First-principles data

compound	symmetry	functional	remark	net moment [μB/atom]
YBi2O4Br	P4/mmm	r2SCAN	-	0.00
CaCN2	R-3m	HSE06	-	0.00
orthorhombic LiGaS<sub>2</sub>	-	r2SCAN	-	0.00
InSb-I	-	r2SCAN+rVV10	-	0.00
LaIO<sub>4</sub>	Pc	r2SCAN+D4	-	0.00
CaSmNiO<sub>4</sub>	I4mm	r2SCAN	4f moments left out; the magnetic order is undecided	0.14
MgNiF<sub>4</sub>	Cmmm	r2SCAN+U	-	0.00
ScMgSn	I4/mmm	r2SCAN	-	0.00